DFT results

compound & space group & case & functional & average volume per atom [Å^3/atom] \\
\hline
ZnPd2In & Fm-3m, no. 225 & - & DFT-LDA & 15.0 \\
Fe2In3 & P-3m1, no. 164 & - & DFT (PBEsol) & 18.3 \\
Cd3Hg2Se2Te3 & Cm, no. 8 & ε_biax = +0.8% in the (001) plane & MACE-MPA-0 (machine-learned potential) & 34.8 \\
Fe7Al2 & P-3m1 & at 10 GPa & DFT (PBEsol) & 10.7 \\